{"compound": "OH-terminated amorphous HfO2 (6.7 OH nm⁻²)", "system": "N atom (in C11H24HfN3; bonded to H, 2 C and Hf; donating an H bond to O) of reacted HfCp(NMe2)3 (split into C9H17HfN2 (on O) and C2H7N (with H from the slab, with no bond to the surface)), adsorption density 0.84 nm⁻²", "method": "PBEsol ΔSCF on r2SCAN+rVV10 geometries", "remark": "not checked against measurements; one small patch, and a learned potential made the glass; other products may be lower", "core-level N 1s binding-energy shift relative to N bonded to 2 C and Hf in gaseous HfCp(NMe2)3, a mean over 3 such atoms [eV]": 0.40}